At the DFT (PBEsol) level, ScGaN2 in Fd-3m shows a ρ of 5.744 g cm⁻³, a mean nearest-neighbor separation of 2.163 Å and a lattice parameter along the a axis of 8.707 Å.
According to AM05, Al2PAs in Cm has a harmonic average of the effective mass of holes over crystal directions of 0.283 m_0.